## lanthanum lutetium oxide (LaLuO3) in R-3, no. 148, (0001) facet, thickness t = 10.2 Å
r²SCAN+D3(BJ) results
remark: doubtful: it includes the strain energy of another functional's geometry
surface energy: 1.21 J/m^2

## Sr2Ca2Mg in I4/mmm, (110) surface, 5.9 Å film
HSE06 results
remark: doubtful: it includes the strain energy of another functional's geometry
surface energy: 0.42 J/m^2

## HfAu5 in C2/m, (100) surface, 13.2 Å film
HSE06 results
remark: doubtful: it includes the strain energy of another functional's geometry
surface energy: 1.12 J/m^2

## RbSr2TaO5 in Immm, (010) surface, 9.4 Å film
r²SCAN+D3(BJ)-ATM results
surface energy: 1.27 J/m^2

## Na2Li2NpO5 in Cm, no. 8, (010) facet, thickness t = 4.5 Å
CHGNet 0.3.0 (machine-learned potential) results
surface energy: 0.34 J/m^2

## Nb4NiP in P4/mcc, no. 124, (101) facet, thickness t = 5.8 Å
PBEsol results
surface energy: 2.55 J/m^2

## MgCdZnSe3 in P3m1, no. 156, (11-20) facet, thickness t = 8.3 Å
PET-OMAD-S (machine-learned potential) results
surface energy: 0.37 J/m^2

## KGaPo2 in I4/mcm, no. 140, (100) facet, thickness t = 8.7 Å
r²SCAN+D3(BJ)-ATM+SOC results
remark: doubtful: it includes the strain energy of another functional's geometry
surface energy: 0.29 J/m^2

## La2Fe2Al2C in C2/m, no. 12, (010) facet, thickness t = 6.3 Å
LDA results
remark: doubtful: it includes the strain energy of another functional's geometry
surface energy: 1.85 J/m^2

## SrCuZn2Ga in Imm2, no. 44, (010) facet, thickness t = 8.5 Å
vdW-DF3-opt1 results
remark: doubtful: it includes the strain energy of another functional's geometry
surface energy: 1.02 J/m^2

## Co3Al4 in R-3m, (0001) surface, 6.4 Å film
HSE03 results
remark: doubtful: it includes the strain energy of another functional's geometry
surface energy: 1.82 J/m^2

## lithium metaantimonate (LiSbO3) in R-3c, no. 167, (11-20) facet, thickness t = 10.4 Å
LDA results
remark: doubtful: it includes the strain energy of another functional's geometry
surface energy: 1.80 J/m^2